Computed values

With RPBE ΔSCF on r2SCAN+rVV10 geometries, we obtain for a surface Ir atom (bonded to 9 Ir, and to O of the adsorbate; 1.2 Å below the adsorbate-free surface's top heavy atom) beside intact adsorbed MoO2Cl2 on Ir(111) surface with a 1/4 ML (2×2) oxygen overlayer in fcc hollow sites (coverage 0.98 per nm²) (remark: its lab check passed, but had no case like this; a bond of the surface opens) an Ir 4f7/2 core-level binding energy (CLBE, Fermi-level reference, aligned to one measured peak) of 60.92 eV and an Ir 4f7/2 CLS relative to the substrate component of 0.11 eV.